At the rev-vdW-DF2 level, AlH2(CH2CHCH2)(ads) → AlH2(ads) + CH2CHCH2(ads) on NiAl(100) with Al termination (remark: this method puts whole depositions too far uphill) shows a reaction energy relative to isolated adsorbed species, without coadsorbate interactions of -0.49 eV.
At the optB88-vdW//rev-vdW-DF2 level, Al(N(CH3)2)* → Al* + N(CH3)2* on Al-terminated Ni2Al3(10-11) (remark: this method puts whole depositions too far uphill) shows a reaction energy relative to isolated adsorbed species, without coadsorbate interactions of -0.52 eV.
According to optB88-vdW//rev-vdW-DF2, the reaction between surface-bound ZnF and H that leaves Zn and HF adsorbed on the (111) plane of platinum (remark: this method puts whole depositions too far uphill) has a reaction energy relative to isolated adsorbed species, without coadsorbate interactions of 0.65 eV.
At the HSE06-D3(BJ)//r²SCAN+rVV10 with a ωB97M-V cluster correction level, the etch step (*Ge)GeBr3 + H(g) → *Ge• + GeHBr3(g) (H• breaking the last Ge-Ge back bond) on Ge(111) terminated with one H per outermost Ge atom (1.25 nm² slab cell) (remark: not checked against measurements) shows a reaction energy at infinite separation of both reactants and products of -0.42 eV, a ΔE_rxn (separated reactants → adsorbed products, before desorption) of -0.96 eV and a ΔE_des of the gaseous product of 0.55 eV.
According to RPBE//rev-vdW-DF2, the Rh(CH2CHCH2)3* + O* → Rh(CH2CHCH2)2(CH2CHCH)* + OH* step on the (100) surface of Rh (remark: this method puts whole depositions too far uphill; a bond is so stretched that an adsorbate may be little more than its pieces) has a reaction energy relative to isolated adsorbed species, without coadsorbate interactions of -0.50 eV.
According to optB88-vdW//rev-vdW-DF2, Si3H8* dissociation into SiH3SiH2SiH2* and H* on Si-terminated NbSi2(10-12) with 5.2 preadsorbed I atoms per nm² (slab cell with a surface area of 1.53 nm²) (remark: not checked against measurements; an adsorbed state may be short-lived; the layer rearranges into a higher form than its reference, and a lower one may exist) has a reaction energy relative to isolated adsorbed species, without coadsorbate interactions of -0.58 eV.
At the rev-vdW-DF2 level, the dissociation of adsorbed MoOCl4 into adsorbed MoOCl3 and Cl on O-precovered Mo(110) (10.7 O atoms per nm²) (slab cell with a surface area of 1.12 nm²) (remark: this method puts whole depositions too far uphill; the layer rearranges into a higher form than its reference, and a lower one may exist; a pose with a barely broken bond is lower; an adsorbed state may be short-lived; it may split as it lands; a ligand has nearly left the adsorbed molecule; the layer has a lower arrangement that the search missed) shows a reaction energy relative to isolated adsorbed species, without coadsorbate interactions of -1.54 eV.
At the optB88-vdW//rev-vdW-DF2 level, the reaction Ir(EtCp)(cod)* + O* → Ir(EtCp)* + cyclo[CH(O)CH2CH2CHCHCH2CH2CH]* on Ir(211) (cod: 1,5-cyclooctadiene) (remark: this method puts whole depositions too far uphill; an adsorbate's ring lies on the surface, and has nearly left its metal) shows a reaction energy relative to isolated adsorbed species, without coadsorbate interactions of -0.72 eV.
At the rev-vdW-DF2 level, the reaction Hf(NH)F3* → HfNF3* + H* on Hf/N-terminated HfN(100) (remark: this method puts whole depositions too far uphill) shows a reaction energy relative to isolated adsorbed species, without coadsorbate interactions of 0.25 eV.
According to HSE06-D3(BJ)//r²SCAN+rVV10, the etch step (*Si)2CF2 + F(g) → (*Si)CF3 + *Si• (F• breaking the C-Si back bond, from the C side; once the site has reacted with 1 F2; C in place of the reacting Si atom) on dimer-reconstructed Si(100)-(2×1) surface with each dimer atom capped by one F (1.18 nm² slab cell) (remark: not checked against measurements; its electronic state is in doubt) has a ΔE_rxn (separated reactants → product) of -2.70 eV.
At the rev-vdW-DF2 level, *H2O + *I → *HI + *OH on the mixed Co/Si-terminated CoSi2(110) surface (remark: not checked against measurements) shows a reaction energy relative to isolated adsorbed species, without coadsorbate interactions of 0.46 eV.
At the HSE06-D3(BJ)//r²SCAN+rVV10 level, the reaction B(C2H5)3(g) + NH2* → NH(B(C2H5)2)* + C2H6(g) (exchange with a surface group; the two bonds swap partners) at a surface Al atom on otherwise hydrogen-covered AlN(0001) surface (H on three top atoms in four, a neighbouring Al bears H, 1.00 nm² cell) (remark: not checked against measurements; the surface rearranged as it relaxed) shows an energy of reaction ΔEr (reactants and products both separated) of -1.53 eV, an energy of the adsorbed products relative to the separated reactants, prior to desorption of -1.75 eV and a volatile by-product desorption energy of 0.22 eV.